Calculated properties

1. aqueous oxidation of the Si-H bond of SiH2(CH3)-H (a cluster model of hydrogen-rich SiC or SiCO) by peracetic acid, explicit solvation by 3 further H2O, 1 mol/L etchant, a pathway other than the lowest identified, oxidation proceeding in one step: DLPNO-CCSD(T)/CBS//B3LYP-D4 plus ωB97M-V/SMD solvation (remark: this method missed its lab check) overall free-energy barrier ΔG‡ (25 °C, largest climb from the reactants or any earlier minimum) 143.7 kJ/mol
2. acid hydrolysis of the Si–F bond in Si(SiH<sub>3</sub>)<sub>3</sub>–F (a cluster model of halogen-etched silicon) by H<sub>3</sub>O⁺ in aqueous solution, with 6 extra explicit water molecules and 1 M etchant, via an associative route other than the lowest route identified: ωB97M-V/SMD//B3LYP-D4 (remark: this method missed its lab check; rough, as a constrained structure stands in for a saddle; probably too high, as the hydronium must stay beside the bond) overall free-energy barrier ΔG‡ (25 °C, largest climb from the reactants or any earlier minimum) 65.6 kJ/mol